1. La2AgCu, (110) film, about 8 Å thick, with Mg for the outermost Ag: optB88-vdW DOS near E_F (about ±0.2 eV) 1.173 states/eV per atom
2. tetragonal TaPdZn2(110) slab (P4/mmm, no. 123), t_film = 6.1 Å: optB86b-vdW (remark: doubtful: the k-mesh, or the interpolation on it, may be too coarse) DOS near E_F (about ±0.2 eV) 0.797 states/eV per atom
3. tetragonal Np(100) slab (P4/nmm, no. 129), t_film = 11.4 Å: PBEsol DOS near E_F (about ±0.2 eV) 2.804 states/eV per atom
4. tetragonal CaHf2Ir2(100) slab (I4/mmm, no. 139), t_film = 6.6 Å: optB86b-vdW DOS near E_F (about ±0.2 eV) 0.824 states/eV per atom
5. Ca4ZrPd5 (P4/mmm): r2SCAN (remark: doubtful) DOS near E_F (about ±0.2 eV) 0.385 states/eV per atom
6. tetragonal SrZrPd2(110) slab (P4/mmm, no. 123), t_film = 4.8 Å: r2SCAN+SOC (remark: doubtful) DOS near E_F (about ±0.2 eV) 0.674 states/eV per atom
7. Pt2ZnGa2, (100) film, ~14 Å thick, indexed on the ordered crystal's axes, outermost Ga replaced by Al: HSE06 DOS near E_F (about ±0.2 eV) 0.243 states/eV per atom
8. hexagonal La3Pd2CuAl3(10-10) slab (P-62m, no. 189), t_film = 18.8 Å: r2SCAN DOS near E_F (about ±0.2 eV) 0.625 states/eV per atom
9. orthorhombic Y5SbBi4(100) slab (Immm, no. 71), t_film = 8.8 Å: r2SCAN DOS near E_F (about ±0.2 eV) 0.131 states/eV per atom
10. tetragonal Y2ScCu3(101) slab (P4/mmm, no. 123), t_film = 12.7 Å: PBEsol DOS near E_F (about ±0.2 eV) 0.706 states/eV per atom
11. hR24-WB3 (R-3m): r2SCAN DOS near E_F (about ±0.2 eV) 0.093 states/eV per atom
12. Pr2BiO2 (I4/mmm): r2SCAN DOS near E_F (about ±0.2 eV) 0.678 states/eV per atom, spin polarisation near the Fermi level 78.52 %, largest atomic spin magnetic moment 1.918 μB
13. monoclinic Sr2Ag2Ga(010) slab (C2/c, no. 15), t_film = 12.1 Å: HSE06 DOS near E_F (about ±0.2 eV) 0.575 states/eV per atom
14. Zr3Ta2C5 (C2/m), (100) surface, 18.7 Å film: PBEsol DOS near E_F (about ±0.2 eV) 0.394 states/eV per atom
15. ScAg8Zn2 (C2/m), (110) surface, 11.9 Å film: HSEsol DOS near E_F (about ±0.2 eV) 0.332 states/eV per atom
16. Co2NiSi3, (11-20) film, film thickness ~8 Å, {110}-oriented with respect to the parent cubic axes, Mn in place of the outermost Co: HSE03+SOC DOS near E_F (about ±0.2 eV) 0.378 states/eV per atom
17. CmAs, (001) film, thickness ≈ 12 Å, Sn substituted for the outermost Cm: TM DOS near E_F (about ±0.2 eV) 0.232 states/eV per atom, spin polarisation near the Fermi level 25.98 %, largest atomic spin magnetic moment 6.673 μB
18. hexagonal Zr4SiC2P(11-20) slab (P-6m2, no. 187), t_film = 5.0 Å: PBEsol DOS near E_F (about ±0.2 eV) 0.483 states/eV per atom
19. ZrIr4Sn6 (I-42m), (001) surface, 9.6 Å film: LDA DOS near E_F (about ±0.2 eV) 0.503 states/eV per atom
20. orthorhombic Mn5Co (Cmmm, no. 65): PBEsol (remark: doubtful) DOS near E_F (about ±0.2 eV) 0.968 states/eV per atom, Voigt–Reuss–Hill shear modulus 135.9 GPa, aggregate Young's modulus Y (VRH) 334.6 GPa, largest atomic spin magnetic moment 1.766 μB, Hill-averaged Poisson ratio 0.231, longitudinal sound speed in the polycrystalline material 6.675 km/s
21. tetragonal SrRuZnP(100) slab (P4/nmm, no. 129), t_film = 11.8 Å: HSEsol+SOC DOS near E_F (about ±0.2 eV) 0.308 states/eV per atom
22. tetragonal CuGeP2(110) slab (I-42d, no. 122), t_film = 7.5 Å: optB88-vdW DOS near E_F (about ±0.2 eV) 0.356 states/eV per atom
23. In2Al (C2/c), (001) surface, 6.7 Å film: r2SCAN DOS near E_F (about ±0.2 eV) 0.384 states/eV per atom
24. cubic InNiBi (F-43m, no. 216): HSE06 DOS near E_F (about ±0.2 eV) 0.323 states/eV per atom, average Fermi velocity 9.913 10⁵ m/s